Within isotropic Eliashberg theory in PBEsol, PbPdRhSc (I-4m2) is found to have a superconducting temperature by isotropic Eliashberg theory of 0.0 K.
Within isotropic Eliashberg theory in r²SCAN, Pd2TiCa (P4/mmm) is found to have a superconducting temperature by isotropic Eliashberg theory of 0.0 K.
Within isotropic Eliashberg theory in r²SCAN, Hf3Si2 (P4/mbm) is found to have a superconducting temperature by isotropic Eliashberg theory of 0.3 K.
Within isotropic Eliashberg theory in PBEsol, AgTe2 (Pa-3) is found to have a superconducting temperature by isotropic Eliashberg theory of 4.0 K.
Within isotropic Eliashberg theory in r²SCAN, La10Dy2Al3Sn (Pm) is found to have a superconducting temperature by isotropic Eliashberg theory of 2.2 K.
Within isotropic Eliashberg theory in PBEsol, Au2Pd (Immm) is found to have a superconducting temperature by isotropic Eliashberg theory of 0.0 K.
Li5La3 (P4/mmm) was studied in isotropic Eliashberg theory in PBEsol, where its superconducting temperature by isotropic Eliashberg theory equals 4.6 K.
Within isotropic Eliashberg theory in PBEsol, HfSn2 (P6222) is found to have a superconducting temperature by isotropic Eliashberg theory of 0.0 K.
Ti4ON3 (R-3m) was studied in isotropic Eliashberg theory in r²SCAN, where its superconducting temperature by isotropic Eliashberg theory equals 14.2 K.
In5IrTh (P4/mmm) was studied in isotropic Eliashberg theory in PBEsol, where its superconducting temperature by isotropic Eliashberg theory equals 0.1 K.
Within isotropic Eliashberg theory in PBEsol, PbAuRa2 (Fm-3m) is found to have a superconducting temperature by isotropic Eliashberg theory of 0.4 K.
Within isotropic Eliashberg theory in PBEsol, Rh2RuTa (P4/mmm) is found to have a superconducting temperature by isotropic Eliashberg theory of 0.5 K.